First-principles data

Task: estimate the SCAN+rVV10 result for hexagonal Pt$_2$Si (+1.12% shear, axes [0001] and [1-100]).
Answer: density of states within about 0.2 eV of the Fermi level 0.199 states/eV per atom

Q: What does r2SCAN meta-GGA give for VAs2 (space group I4/mmm)?
A: The density of states within about 0.2 eV of the Fermi level is 0.620 states/eV per atom, the mean Fermi velocity is 5.363 10⁵ m/s, the shear modulus (Hill average) is 62.24 GPa, the Young's modulus (Hill average) is 159.6 GPa, the elastic constant C11 is 252.7 GPa and the elastic constant C12 is 65.96 GPa.

Q: What does vdW-DF-cx give for TiFe$_4$Ir (space group F-43m, #216) (+1.2% [001] uniaxial strain)?
A: The density of states within about 0.2 eV of the Fermi level is 1.205 states/eV per atom, the spin polarisation near the Fermi level is -11.43 % and the largest spin moment on one atom is 1.675 μB.

Q: What does DFT (PBEsol) give for hexagonal C40 TiSi$_2$ (at 1.5 GPa)?
A: The density of states within about 0.2 eV of the Fermi level is 0.395 states/eV per atom.